La3Zn2Ga(1 0 0) surface (space group Cmmm), 7.8 Å thick film
functional: r2SCAN+D3(BJ)
E_surf: 1.02 J m-2

CrIr3(3 1 1) surface (space group Pm-3m), 4.6 Å thick film
functional: DFT-PBEsol
E_surf: 3.43 J m-2